Q: What does PBE+D3(BJ) give for HfCl4 in P2/c (-1% uniaxial strain along [001])?
A: The strain energy per atom is 0.525 meV atom⁻¹ and the uniaxial stress (+ tensile, − compressive) is -0.357 GPa.

Q: What does Stillinger-Weber (force field) give for HgZnSTe in R3m (ε_[11-20] = +1.5%, uniaxial)?
A: The strain energy per atom is 1.070 meV atom⁻¹ and the uniaxial stress (+ tensile, − compressive) is 0.847 GPa.

Task: estimate the MACE-MPA-0+D3(BJ) (machine-learned potential) result for Cd3HgS4 in P3m1 (+2% uniaxial strain along [11-20]).
Answer: strain energy per atom 0.918 meV atom⁻¹ and uniaxial stress (+ tensile, − compressive) 0.587 GPa

Task: estimate the PBE result for a two-dimensional crystal of WMoS4 (-1% in-plane biaxial strain).
Answer: strain energy per atom 3.529 meV atom⁻¹ and average in-plane stress (tensile positive) -1.780 N/m

Task: estimate the PET-OMat-S+D3(BJ) (machine-learned potential) result for In3GaSe4 in P3m1 (ε_[1-100] = +1.2%, uniaxial).
Answer: strain energy per atom 0.682 meV atom⁻¹ and uniaxial stress (+ tensile, − compressive) 0.667 GPa

Task: estimate the PET-OMAD-S (machine-learned potential) result for GeSiN2O in Cc (biaxial ε∥ = +3%, (001) plane).
Answer: strain energy per atom 18.47 meV atom⁻¹ and direction-averaged in-plane stress σip (positive for tension) 7.681 GPa

Q: What does PET-OMat-S (machine-learned potential) give for Sm3InN in Pm-3m (ε_[001] = +0.75%, uniaxial)?
A: The strain energy per atom is 0.611 meV atom⁻¹ and the uniaxial stress (+ tensile, − compressive) is 1.051 GPa.

Q: What does PET-OMAD-S (machine-learned potential) give for Ba2LaTaO6 in R-3 (biaxial ε∥ = +3%, (0001) plane)?
A: The strain energy per atom is 19.24 meV atom⁻¹ and the direction-averaged in-plane stress σip (positive for tension) is 6.160 GPa.